Computed values

With PBEsol+DMFT, we obtain for a neutral Cr-on-N antisite (site 1 of 2) in CrWN2 (space group Cm) (32-atom cell) a maximum dynamically screened moment of a d shell in the paramagnetic state of 1.708 Bohr magnetons and a largest equal-time local magnetic moment of any d shell of 2.431 Bohr magnetons.
With PBEsol+DMFT, we obtain for a neutral Fe vacancy in ScVFe4 (space group F-43m) (24-atom cell) a maximum dynamically screened moment of a d shell in the paramagnetic state of 1.117 Bohr magnetons and a largest equal-time local magnetic moment of any d shell of 2.275 Bohr magnetons.
With PBEsol+DMFT, we obtain for the neutral point defect V_C (site 3 of 3) in Ti6C5O (space group C2/m) (36-atom cell) a maximum dynamically screened moment of a d shell in the paramagnetic state of 0.074 Bohr magnetons and a largest equal-time local magnetic moment of any d shell of 1.513 Bohr magnetons.
With PBEsol+DMFT, we obtain for a (100)-oriented surface of diiron boride (space group I4/mcm) (7.5 Å film) a maximum dynamically screened moment of a d shell in the paramagnetic state of 2.302 Bohr magnetons and a largest equal-time local magnetic moment of any d shell of 2.609 Bohr magnetons.
Calculations on CrTa5 (space group Cmmm) with PBEsol+DMFT yield a maximum dynamically screened moment of a d shell in the paramagnetic state of 0.338 Bohr magnetons and a largest equal-time local magnetic moment of any d shell of 1.952 Bohr magnetons.
With PBEsol+DMFT, we obtain for a (11-20)-oriented surface of rubidium nickel tribromide (space group P63/mmc) (10.9 Å film) (remark: not the ground state) a maximum dynamically screened moment of a d shell in the paramagnetic state of 1.885 Bohr magnetons and a largest equal-time local magnetic moment of any d shell of 1.917 Bohr magnetons.
With PBEsol+DMFT, we obtain for MnHf5Sb2 (space group C2/c) a maximum dynamically screened moment of a d shell in the paramagnetic state of 0.764 Bohr magnetons and a largest equal-time local magnetic moment of any d shell of 2.126 Bohr magnetons.
With PBEsol+DMFT, we obtain for the neutral point defect Zn_Pd in Zn2Cu2PdTi2 (space group R-3m) (28-atom cell) a maximum dynamically screened moment of a d shell in the paramagnetic state of 0.481 Bohr magnetons and a largest equal-time local magnetic moment of any d shell of 1.762 Bohr magnetons.
Calculations on the point defect Y_Lu in zircon-type lutetium orthovanadate (1 in 6) with PBEsol+DMFT yield a maximum dynamically screened moment of a d shell in the paramagnetic state of 0.059 Bohr magnetons and a largest equal-time local magnetic moment of any d shell of 1.476 Bohr magnetons.
With PBEsol+DMFT, we obtain for a (100)-oriented surface of Al4CuCo2Ru (space group I4/mmm) (3.9 Å film) a maximum dynamically screened moment of a d shell in the paramagnetic state of 1.045 Bohr magnetons, a largest equal-time local magnetic moment of any d shell of 1.588 Bohr magnetons and a ratio of the quasiparticle effective mass to the band mass of 3.356.
Calculations on the point defect W_Ir in L12 Ir3Ti (8.33% W) with PBEsol+DMFT yield a maximum dynamically screened moment of a d shell in the paramagnetic state of 0.059 Bohr magnetons and a largest equal-time local magnetic moment of any d shell of 1.564 Bohr magnetons.
Calculations on AlCoMn2 (space group P4mm) with PBEsol+DMFT yield a maximum dynamically screened moment of a d shell in the paramagnetic state of 3.385 Bohr magnetons and a largest equal-time local magnetic moment of any d shell of 3.583 Bohr magnetons.
Calculations on CrW2TiN2 (space group P4mm) with PBEsol+DMFT yield a maximum dynamically screened moment of a d shell in the paramagnetic state of 0.059 Bohr magnetons, a largest equal-time local magnetic moment of any d shell of 1.794 Bohr magnetons and a ratio of the quasiparticle effective mass to the band mass of 1.081.
With PBEsol+DMFT, we obtain for NaFeH3 (space group P63/mmc) a maximum dynamically screened moment of a d shell in the paramagnetic state of 1.405 Bohr magnetons and a largest equal-time local magnetic moment of any d shell of 1.980 Bohr magnetons.
Calculations on the point defect Lu_Mo in wolframite-type nickel molybdate (1 in 8) with PBEsol+DMFT (remark: not the ground state) yield a maximum dynamically screened moment of a d shell in the paramagnetic state of 1.786 Bohr magnetons and a largest equal-time local magnetic moment of any d shell of 1.855 Bohr magnetons.
With PBEsol+DMFT, we obtain for a (11-20)-oriented surface of ordered Hf0.25Zr0.25Ti0.5N (space group R-3m) (7.8 Å film) a maximum dynamically screened moment of a d shell in the paramagnetic state of 0.132 Bohr magnetons, a largest equal-time local magnetic moment of any d shell of 1.462 Bohr magnetons and a ratio of the quasiparticle effective mass to the band mass of 1.102.
Calculations on a (100)-oriented surface of CrCuBaAs2 (space group I-4m2) (4.1 Å film) with PBEsol+DMFT yield a maximum dynamically screened moment of a d shell in the paramagnetic state of 3.576 Bohr magnetons and a largest equal-time local magnetic moment of any d shell of 3.780 Bohr magnetons.
Calculations on RhBaGe3 (space group I4mm) with PBEsol+DMFT yield a maximum dynamically screened moment of a d shell in the paramagnetic state of 0.043 Bohr magnetons, a largest equal-time local magnetic moment of any d shell of 1.140 Bohr magnetons and a ratio of the quasiparticle effective mass to the band mass of 1.032.
With PBEsol+DMFT, we obtain for the neutral point defect Vac_Ni (next to 1 Si and 7 V) in Ni2CoV3Si3 (space group P3m1) (36-atom cell) a maximum dynamically screened moment of a d shell in the paramagnetic state of 1.510 Bohr magnetons and a largest equal-time local magnetic moment of any d shell of 2.342 Bohr magnetons.
Calculations on PdF5 (space group C2/c) with PBEsol+DMFT yield a maximum dynamically screened moment of a d shell in the paramagnetic state of 0.561 Bohr magnetons and a largest equal-time local magnetic moment of any d shell of 1.319 Bohr magnetons.
Calculations on a (010)-oriented surface of Al3CuCoRh (space group Amm2) (8.3 Å film) with PBEsol+DMFT yield a maximum dynamically screened moment of a d shell in the paramagnetic state of 0.243 Bohr magnetons, a largest equal-time local magnetic moment of any d shell of 1.373 Bohr magnetons and a ratio of the quasiparticle effective mass to the band mass of 1.282.
With PBEsol+DMFT, we obtain for Li2MgRuO4 (space group P2/m) a maximum dynamically screened moment of a d shell in the paramagnetic state of 1.683 Bohr magnetons and a largest equal-time local magnetic moment of any d shell of 2.036 Bohr magnetons.
Calculations on Rh2Cr2C (space group R-3m) with PBEsol+DMFT yield a maximum dynamically screened moment of a d shell in the paramagnetic state of 0.235 Bohr magnetons, a largest equal-time local magnetic moment of any d shell of 1.911 Bohr magnetons and a ratio of the quasiparticle effective mass to the band mass of 1.241.
With PBEsol+DMFT, we obtain for the neutral point defect V_Ti in SnRhMnTi (space group F-43m) (32-atom cell) a maximum dynamically screened moment of a d shell in the paramagnetic state of 2.057 Bohr magnetons and a largest equal-time local magnetic moment of any d shell of 2.659 Bohr magnetons.
Calculations on the (11-20) surface of PdNiF6 (space group R-3) (4.9 Å film) with PBEsol+DMFT yield a maximum dynamically screened moment of a d shell in the paramagnetic state of 1.943 Bohr magnetons and a largest equal-time local magnetic moment of any d shell of 1.960 Bohr magnetons.
Calculations on the neutral point defect V_Pb (site 1 of 2) in Pb2NiPtO6 (space group R3) (40-atom cell) with PBEsol+DMFT (remark: not the ground state) yield a maximum dynamically screened moment of a d shell in the paramagnetic state of 1.838 Bohr magnetons and a largest equal-time local magnetic moment of any d shell of 1.894 Bohr magnetons.
Calculations on a (110)-oriented surface of CoTi4Zr (space group P4/mmm) (6.3 Å film) with PBEsol+DMFT yield a maximum dynamically screened moment of a d shell in the paramagnetic state of 0.397 Bohr magnetons, a largest equal-time local magnetic moment of any d shell of 1.731 Bohr magnetons and a ratio of the quasiparticle effective mass to the band mass of 1.243.
Calculations on a neutral Sc vacancy in Mg2Sc3MnS8 (space group R-3m) (28-atom cell) with PBEsol+DMFT yield a maximum dynamically screened moment of a d shell in the paramagnetic state of 3.151 Bohr magnetons and a largest equal-time local magnetic moment of any d shell of 3.393 Bohr magnetons.
With PBEsol+DMFT, we obtain for the point defect Cu_Mn in SnCo2Mn (space group Fm-3m) (1 in 8) a maximum dynamically screened moment of a d shell in the paramagnetic state of 3.532 Bohr magnetons and a largest equal-time local magnetic moment of any d shell of 3.688 Bohr magnetons.
Calculations on the point defect Mo_Ta (site 2 of 3) in Ga2MnTa3C2 (space group P3m1) (1 in 12) with PBEsol+DMFT yield a maximum dynamically screened moment of a d shell in the paramagnetic state of 2.110 Bohr magnetons and a largest equal-time local magnetic moment of any d shell of 2.736 Bohr magnetons.
Calculations on the point defect B_C (next to 6 Ta) in MoTa2Zr2C5 (space group Cm) (1 in 15) with PBEsol+DMFT yield a maximum dynamically screened moment of a d shell in the paramagnetic state of 0.121 Bohr magnetons and a largest equal-time local magnetic moment of any d shell of 1.746 Bohr magnetons.
Calculations on Ta3TiRu2Rh2Co4Al4 (space group Fmm2) with PBEsol+DMFT yield a maximum dynamically screened moment of a d shell in the paramagnetic state of 0.609 Bohr magnetons, a largest equal-time local magnetic moment of any d shell of 1.550 Bohr magnetons and a ratio of the quasiparticle effective mass to the band mass of 1.782.